According to HSE06 + SOC, the junction between AlP and In0.125Ga0.875As0.25P0.75, strained to Al0.875Ga0.125P (001) has a conduction band discontinuity ΔEc (positive if higher in In0.125Ga0.875As0.25P0.75) of 0.543 eV, a valence band discontinuity ΔEv (positive if higher in AlP) of -0.853 eV, a computed band gap Eg of AlP of 2.245 eV and a computed band gap Eg of In0.125Ga0.875As0.25P0.75 of 1.936 eV.

At the a dielectric-dependent hybrid + SOC level, the junction between β-Al0.5In0.25Ga1.25O3 and β-Al1.25In0.25Ga0.5O3, strained to β-Al0.5In0.25Ga1.25O3 (010) shows a conduction band discontinuity ΔEc (positive if higher in β-Al1.25In0.25Ga0.5O3) of 0.514 eV, a computed band gap Eg of β-Al0.5In0.25Ga1.25O3 of 5.135 eV and a computed band gap Eg of β-Al1.25In0.25Ga0.5O3 of 5.870 eV.

According to HSE06 + SOC, the junction between SiGe (6.25% Ge) and Ge, strained to Si0.5Ge0.5 (110) has a conduction band discontinuity ΔEc (positive if higher in Ge) of 0.359 eV, a valence band discontinuity ΔEv (positive if higher in Si0.9375Ge0.0625) of -0.787 eV, a computed band gap Eg of Si0.9375Ge0.0625 of 0.977 eV and a computed band gap Eg of Ge of 0.548 eV.

At the HSE06 + SOC level, GaAs/AlAs0.4375P0.5625 on GaAs(110) shows a conduction band discontinuity ΔEc (positive if higher in AlAs0.4375P0.5625) of -0.080 eV, a valence band discontinuity ΔEv (positive if higher in GaAs) of 0.765 eV, a computed band gap Eg of GaAs of 1.304 eV and a computed band gap Eg of AlAs0.4375P0.5625 of 1.989 eV.